Crystal  System  Functional  Remark  Result
reaction Ru(tmm)(CO)3* + O* → Ru(tmm)(CO)2* + CO2* on Ru(0001)  tmm: trimethylenemethane  harmonic transition-state theory on rev-vdW-DF2  this method missed its lab check on barriers; only an estimate, as no saddle converged  common logarithm of the rate constant of the forward reaction in s⁻¹ per site, at 200 °C and unit coverages -3.5; common logarithm of the rate constant of the forward reaction in s⁻¹ per site, at 300 °C and unit coverages -0.6; common logarithm of the rate constant of the forward reaction in s⁻¹ per site, at 400 °C and unit coverages 1.4; base-10 logarithm of the per-site reverse rate constant in s⁻¹ at 300 °C and unit coverages 4.9
the reaction Al(Me-amd)I* → AlI* + Me-amd* on Al-terminated θ-CuAl2(001)  Me-amd: N,N'-dimethylacetamidinate  harmonic transition-state theory on r2SCAN+rVV10//rev-vdW-DF2  the same calculation in rev-vdW-DF2 missed its lab check on barriers  log10 k_fwd (s⁻¹) at 200 °C 8.3; log10 k_fwd (s⁻¹) at 300 °C 9.3; log10 k_fwd (s⁻¹) at 400 °C 10.0; base-10 logarithm of the per-site reverse rate constant in s⁻¹ at 300 °C and unit coverages 10.4
decomposition of surface-bound CO into carbon and O adatoms on Rh(211)  -  harmonic transition-state theory on RPBE//rev-vdW-DF2  -  log10 k_fwd (s⁻¹) at 200 °C -9.8; log10 k_fwd (s⁻¹) at 300 °C -6.0; log10 k_fwd (s⁻¹) at 400 °C -3.4; base-10 logarithm of the per-site reverse rate constant in s⁻¹ at 300 °C and unit coverages 1.0; log10 of the fraction of gas-phase collisions with the surface that lead to reaction at 300 °C -6.9
acac(ads) + N2H4(ads) → Hacac(ads) + NH2NH(ads) on Mo(111)  Hacac: acetylacetone (enol), acac: acetylacetonate  harmonic transition-state theory on rev-vdW-DF2  this method missed its lab check on barriers  common logarithm of the rate constant of the forward reaction in s⁻¹ per site, at 200 °C and unit coverages 7.1; common logarithm of the rate constant of the forward reaction in s⁻¹ per site, at 300 °C and unit coverages 8.1; common logarithm of the rate constant of the forward reaction in s⁻¹ per site, at 400 °C and unit coverages 8.7; base-10 logarithm of the per-site reverse rate constant in s⁻¹ at 300 °C and unit coverages 7.5
formation of Al(N(CH3)2)* and CH3* from Al(N(CH3)2)(CH3)* on the Al3Ti(110) surface terminated by aluminum  -  harmonic transition-state theory on RPBE//rev-vdW-DF2  -  log10 k_fwd (s⁻¹) at 200 °C 0.0; log10 k_fwd (s⁻¹) at 300 °C 2.2; log10 k_fwd (s⁻¹) at 400 °C 3.8; base-10 logarithm of the per-site reverse rate constant in s⁻¹ at 300 °C and unit coverages 9.7
the reaction AlH(N(CH3)2)2* → Al(N(CH3)2)2* + H* on Al-terminated RuAl(100)  -  harmonic transition-state theory on r2SCAN+rVV10//rev-vdW-DF2  the same calculation in rev-vdW-DF2 missed its lab check on barriers  log10 k_fwd (s⁻¹) at 200 °C -1.2; log10 k_fwd (s⁻¹) at 300 °C 1.4; log10 k_fwd (s⁻¹) at 400 °C 3.3; base-10 logarithm of the per-site reverse rate constant in s⁻¹ at 300 °C and unit coverages 11.6; log10 of the fraction of gas-phase collisions with the surface that lead to reaction at 300 °C 0.0
dissociation of adsorbed TiNCl2 into adsorbed TiCl2 and adsorbed N on the N/Ti-terminated (100) surface of TiN  -  harmonic transition-state theory on r2SCAN+rVV10//rev-vdW-DF2  the same calculation in rev-vdW-DF2 missed its lab check on barriers  log10 k_fwd (s⁻¹) at 200 °C -18.8; log10 k_fwd (s⁻¹) at 300 °C -13.2; log10 k_fwd (s⁻¹) at 400 °C -9.3; base-10 logarithm of the per-site reverse rate constant in s⁻¹ at 300 °C and unit coverages 11.5
decomposition of adsorbed CCCCC to adsorbed CCCC and adsorbed atomic carbon on Ni/Si-terminated NiSi(111)  -  harmonic transition-state theory on optB88-vdW//rev-vdW-DF2  the same calculation in rev-vdW-DF2 missed its lab check on barriers; the surface itself rearranges  log10 k_fwd (s⁻¹) at 200 °C -6.7; log10 k_fwd (s⁻¹) at 300 °C -3.1; log10 k_fwd (s⁻¹) at 400 °C -0.6; base-10 logarithm of the per-site reverse rate constant in s⁻¹ at 300 °C and unit coverages -3.7
reaction Al(C2H5)* → Al* + C2H5* on Al-terminated Al3Ta(110)  -  harmonic transition-state theory on optB88-vdW//rev-vdW-DF2  the same calculation in rev-vdW-DF2 missed its lab check on barriers  log10 k_fwd (s⁻¹) at 200 °C 6.7; log10 k_fwd (s⁻¹) at 300 °C 7.7; log10 k_fwd (s⁻¹) at 400 °C 8.4; base-10 logarithm of the per-site reverse rate constant in s⁻¹ at 300 °C and unit coverages 6.5
reaction Pt(CH3)(cod)* → Pt(CH3)* + cod* on Si-terminated PtSi(011) (axes b < a < c)  cod: 1,5-cyclooctadiene  harmonic transition-state theory on r2SCAN+rVV10//rev-vdW-DF2  the same calculation in rev-vdW-DF2 missed its lab check on barriers; a much lower path may exist; DFT didn't follow the whole path  log10 k_fwd (s⁻¹) at 200 °C -2.0; log10 k_fwd (s⁻¹) at 300 °C 1.0; log10 k_fwd (s⁻¹) at 400 °C 3.0; base-10 logarithm of the per-site reverse rate constant in s⁻¹ at 300 °C and unit coverages -4.1
H-elimination step cyclo[CCCH2CH2CCH(O)CH2CH2]* → cyclo[CCCH2CH2CH(O)CCHCH2]* + H* on an Ir(211) slab  -  harmonic transition-state theory on optB88-vdW//rev-vdW-DF2  the same calculation in rev-vdW-DF2 missed its lab check on barriers  log10 k_fwd (s⁻¹) at 200 °C 8.3; log10 k_fwd (s⁻¹) at 300 °C 9.2; log10 k_fwd (s⁻¹) at 400 °C 9.8; base-10 logarithm of the per-site reverse rate constant in s⁻¹ at 300 °C and unit coverages 3.5
step in which adsorbed Sc(C2H5)I2 and adsorbed H react to give adsorbed ScI2 and adsorbed C2H6 on Al/Sc-terminated Al3Sc(111)  -  harmonic transition-state theory on rev-vdW-DF2  this method missed its lab check on barriers; the saddle is only one stage's, and another may be higher; DFT didn't follow the whole path  common logarithm of the rate constant of the forward reaction in s⁻¹ per site, at 200 °C and unit coverages 5.2; common logarithm of the rate constant of the forward reaction in s⁻¹ per site, at 300 °C and unit coverages 6.7; common logarithm of the rate constant of the forward reaction in s⁻¹ per site, at 400 °C and unit coverages 7.7; base-10 logarithm of the per-site reverse rate constant in s⁻¹ at 300 °C and unit coverages 7.4